Simulation summary

perovskite SrTiO3/SrZrO3 (110) superlattice, repeating sequence of 1 then 3 cation planes, unstressed cell | DFT-LDA (remark: not checked against measurements) | E_form from 0.25 perovskite-type SrTiO3 and 0.75 perovskite-type SrZrO3: 62.6 meV per formula unit